According to DFT-r2SCAN, the 193Ir Mössbauer spectrum of TiRhIrPt (Pmmm) has an Ir isomer shift δ (vs. Ir metal) of 0.64 mm/s. At the DFT-r2SCAN level, ordered Sn$_{0.5}$Si$_{3.5}$N$_5$ (Pc) shows a mean Sn Bader volume of 25.7 Å³, a mean Si Bader volume of 3.2 Å³ and a mean N Bader volume of 16.6 Å³. According to r²SCAN+rVV10, Sr2MgP2 (Cmc21) has a P 3p orbital occupancy per atom of 5.0 and a VBM-referenced center of mass of the occupied P 3p partial DOS of -1.35 eV. According to DFT-r2SCAN, Os-189 Mossbauer data on OsBaK$_2$O$_5$ (Immm) has an Os IS (vs. 189Ir source) of -0.83 mm/s. At the DFT-r2SCAN level, Ir$_2$La$_3$Si$_4$ (C2/m) shows a La 5d orbital occupancy per atom of 2.3, a centre of gravity of the occupied La 5d states with respect to the Fermi energy of -2.53 eV, a La 4f orbital occupancy per atom of 0.2, a centre of gravity of the occupied La 4f states with respect to the Fermi energy of -1.82 eV, an Ir 5d orbital occupancy per atom of 8.0 and a centre of gravity of the occupied Ir 5d states with respect to the Fermi energy of -3.44 eV. According to DFT-r2SCAN, GaZnAuPd (F$\bar{4}$3m) has a wavelength of the reflectance dip of 560 nm and a reflectance at the dip minimum of 38 %. At the r²SCAN shifted to the HSE06 gap level, Zr$_3$Sr$_4$O$_{10}$ (Pbca) shows a n$_a$(589 nm) of 1.99, a RI at 589 nm (along b) of 1.97 and a n (E ∥ c, λ = 589 nm) of 1.99. According to DFT-r2SCAN, Ba3SrY2Sb2O12 (R3) has a Ba 5p orbital occupancy per atom of 5.9, a VBM-referenced center of mass of the occupied Ba 5p partial DOS of -10.46 eV, an Y 4d orbital occupancy per atom of 1.4, a VBM-referenced center of mass of the occupied Y 4d partial DOS of -2.35 eV, a Sb 5s orbital occupancy per atom of 0.7 and a VBM-referenced center of mass of the occupied Sb 5s partial DOS of -7.16 eV.